First-principles data

compound & space group & case & lab value & functional & remark & result \\
\hline
ruthenia & - & (100) film, about 11 Å thick, with Se for the outermost O & - & DFT-PBEsol & - & mean distance to the nearest neighbour 1.984 Å; height between the outermost atoms 12.60 Å; distance from a replaced site to the nearest atom of the rest of the film 2.404 Å \\
HfTa3WC5 & Cm, no. 8 & neutral C vacancy (site 3 of 5), 30-atom cell, from the pure elements & - & SevenNet-0 (machine-learned potential) & - & defect formation energy 0.65 eV \\
(110) zincblende boron monophosphide surface & F-43m, no. 216 & 4.8 Å film & - & DFT-PBE & doubtful: it includes the strain energy of another functional's geometry & surface energy 2.02 J/m² \\
(100) Mg3SSeTe surface & Imm2, no. 44 & 8.5 Å film & - & DFT (r2SCAN) & - & theoretical smallest direct gap 2.758 eV \\
titanium diantimonide & - & (101) film, about 11 Å thick, with Sn for the outermost Sb & - & DFT-PBE & - & work function 3.81 eV \\
(001) barium tellurite surface & P21/m, no. 11 & 13.5 Å film & - & DFT (LDA) & doubtful: it includes the strain energy of another functional's geometry & surface energy 0.30 J/m² \\
Ga5AlSb6 & C222, no. 21 & - & - & DFT-PBEsol & - & energy of formation -0.12 eV per atom \\
ZrTi2N3 & Immm, no. 71 & - & - & DFT (r2SCAN) & - & energy of formation -1.93 eV per atom \\
Ge2N2O & Cmc21 & (010) surface, 11.7 Å film & - & DFT-PBE & - & ionization potential 6.62 eV \\
nickel hexathiohypodiphosphate & C2/m, no. 12 & sheet, 2 layers & - & DFT (LDA) & not the ground state & density of states within about 0.2 eV of the Fermi level 0.645 states/eV per atom; largest spin moment on one atom 0.000 μB \\
(11-20) InAlPSb surface & R3m, no. 160 & 6.3 Å film & - & DFT-PBEsol & - & electron affinity 4.79 eV \\
(10-10) LiAuSn2 surface & P-3m1, no. 164 & 15.0 Å film & - & rev-vdW-DF2 & doubtful & work function 4.00 eV \\
Na2BrCl & P4/mmm & - & - & DFT-PBEsol & - & volume 24.0 Å³ per atom \\
Zn6S5Se & P3m1, no. 156 & neutral Zn vacancy (site 6 of 6), 36-atom cell, from the pure elements & - & DFT-PBEsol & - & defect formation energy 4.04 eV \\
boron nitride & Cmc21, no. 36 & under -3% of biaxial strain in the (10-10) plane & unstrained BN (hexagonal, P63/mmc): band gap = 6.4 eV (approximate) & DFT-PBEsol & - & theoretical widest gap near the Fermi level 4.775 eV; theoretical gap between filled and empty levels 4.775 eV \\
(100) TaSiAs surface & P4/nmm, no. 129 & 10.4 Å film & - & r²SCAN+rVV10 & - & density of states within about 0.2 eV of the Fermi level 0.412 states/eV per atom \\
GeSiO4 & C2221, no. 20 & - & - & DFT-PBE & - & volume 15.2 Å³ per atom \\
MgZnSi2As4 & I-4, no. 82 & - & - & PBEsol+D3(BJ) & doubtful: it includes the strain energy of another functional's geometry & energy of mixing from ZnSiAs2 and MgSiAs2 in the I-42d structure 16.46 meV/atom \\
calcium lanthanum sulphide & I-42d, no. 122 & Y replacing Ca, 1 in 4 & - & DFT (r2SCAN) & doubtful & substitution energy 0.56 eV \\
Mg4CdZnAs4 & P1, no. 1 & - & - & DFT-PBEsol & - & theoretical widest gap near the Fermi level 0.480 eV; theoretical gap between filled and empty levels 0.480 eV \\
Ti2CN & P4/mmm, no. 123 & Nb replacing Ti (next to 4 C and 2 N), 1 in 16 & - & DFT-PBE & - & lattice constant a 3.043 Å; lattice constant c 4.295 Å; mean distance from the doped site to its 6 nearest neighbours 2.178 Å; change in volume per atom 0.836 % \\
(100) LaNi2P2 surface & I4/mmm, no. 139 & 8.0 Å film & - & DFT-PBEsol & - & work function 3.96 eV \\
elemental selenium & P3121, no. 152 & neutral vacancy, 27-atom cell, from the pure elements & - & AM05 & doubtful: it includes the strain energy of another functional's geometry & defect formation energy 0.86 eV \\
Ag3Pt & Pm-3m, no. 221 & - & - & EAM (force field) & - & volume 15.9 Å³ per atom \\
WP2 & Cmc21 & (010) surface, 16.7 Å film & - & DFT (r2SCAN) & - & surface energy 1.54 J/m² \\
(110) BaThTe4 surface & C2/m, no. 12 & 17.1 Å film & - & DFT-PBEsol & - & density of states within about 0.2 eV of the Fermi level 0.292 states/eV per atom \\
Li4Mg4AsP3 & P-43m, no. 215 & - & - & DFT-PBEsol & doubtful & static permittivity 11.7 \\
CoNi3Si8 & Pm-3m & As substituting for Si, 12.5% As & - & DFT-PBEsol & - & lattice constant a 5.422 Å; mean distance from the doped site to its 4 nearest neighbours 2.397 Å; change in volume per atom 3.735 % \\
yttrium hafnate & C2/m, no. 12 & - & - & DFT (r2SCAN) & - & volume 16.2 Å³ per atom \\
(001) cubic zirconium(III) nitride surface & - & 11.5 Å film & - & DFT (LDA) & - & density of states within about 0.2 eV of the Fermi level 0.326 states/eV per atom \\
3R-moly disulfide & R3m, no. 160 & sheet, 1 layer & MoS2 (P63/mmc): electron affinity = 4 eV & optB88-vdW & - & electron affinity 4.42 eV \\
Hf2ZrSnO8 & Cm, no. 8 & - & - & DFT (LDA) & doubtful & hole mass (harmonic mean over directions) 3.056 m_e \\